Calculated properties

Compound & Case & Method & Remark & Log10 of the net rate per site in s⁻¹, ignoring competing reactions (150 °C) & Log10 of the net rate per site in s⁻¹, ignoring competing reactions (250 °C) & Log10 of the net rate per site in s⁻¹, ignoring competing reactions (350 °C) & Log10 of the net rate per site in s⁻¹, ignoring competing reactions (450 °C) \\
\hline
clean TiN(100) & reaction C6H18NSi2* → CH3* + C5H15NSi2* at a full inhibitor layer of hexamethyldisilazane (bound by SiMe3(NHSiMe3) → Si2C6H18N* + ½ H2; 1.7 per nm²), 1.78 nm² cell & transition-state theory on optB88-vdW//r2SCAN+rVV10 & r2SCAN+rVV10 missed its lab check on layers' densities and losses; an unconfirmed saddle; faster ways of decomposing weren't searched; the product can fall back, so it assumes a further step that takes 1 s; the products may lie far above their lowest places; the saddle may be that of another motion; with estimated vibrations & -11.0 & -8.9 & -7.5 & -6.4 \\